| Crystal | System | Theory | Remark | Molecular adsorption energy (negative if bound) [eV] |
|---|---|---|---|---|
| amorphous HfO2 with 6.7 OH per nm² | HfCl4 adsorbed on a full inhibitor layer of p-toluidine (bound by toluidine + OH* → C7H8N* + H2O; 4.2 per nm²), 1.19 nm² cell | r²SCAN+rVV10 | not checked against measurements; one patch of a glass that a learned potential made | -0.39 |
| bare tungsten(110) | H2 adsorbed on a full inhibitor layer of trimethylamine (bound by NMe3 → C3H8N* + ½ H2; 3.4 per nm²), surface cell area 1.48 nm² | RPBE//r²SCAN+rVV10 | r2SCAN+rVV10 missed its lab check on layers' densities and losses | 0.05 |
| TiN(111), with a full layer of O in the places of the next N, and H on one O in three, carrying the product of O-H* + CoCp(CO)2 → O-Co(CO)2* + CpH | H2 adsorbed, 0.93 nm² cell | RPBE//r²SCAN+rVV10 | not checked against measurements; includes a rearrangement of the surface; the precursor's own reaction is doubtful | -0.07 |
| bare copper(111) | hydridodimethylaluminium adsorbed on a full inhibitor layer of butanethiol (bound by BuSH → C4H9S* + ½ H2; 6.1 per nm²), surface cell area 1.48 nm² | rev-vdW-DF2//r²SCAN+rVV10 | not checked against measurements | -0.30 |
| bare ruthenium(0001) | bis(ethylcyclopentadienyl)ruthenium adsorbed on a full inhibitor layer of (diethylamino)trimethylsilane (bound by SiMe3(NEt2) → SiC7H18N* + ½ H2; 1.9 per nm²), less one molecule per cell,, surface cell area 1.57 nm² | rev-vdW-DF2//r²SCAN+rVV10 | not checked against measurements; the inhibitors move aside, over an unknown barrier | -2.11 |
| (101) surface of α-cristobalite SiO2 with 4.9 single Si-OH groups per nm² | tricarbonyl(trimethylenemethane)ruthenium adsorbed, surface cell area 1.63 nm² | r²SCAN+rVV10 | not checked against measurements | -0.59 |